First-principles data

monoclinic Hf<sub>2</sub>NiSi<sub>2</sub> (C2/m, #12), (010) facet, 7.7 Å thick film by SevenNet-0 (machine-learned potential) -> specific surface energy 2.03 J/m²
hexagonal CaHg<sub>2</sub> (P6/mmm, #191), (11-20) facet, 4.9 Å thick film by HSEsol (remark: doubtful: it includes the strain energy of another functional's geometry) -> specific surface energy 0.77 J/m²
tetragonal BiTe<sub>3</sub>Y<sub>4</sub> (I4/mmm, #139), (100) facet, 9.2 Å thick film by MACE-MPA-0 (machine-learned potential) -> specific surface energy 0.33 J/m²
tetragonal CdMg<sub>2</sub>N<sub>2</sub> (I4/mmm, #139), (110) facet, 8.8 Å thick film by LDA (remark: doubtful: it includes the strain energy of another functional's geometry) -> specific surface energy 0.79 J/m²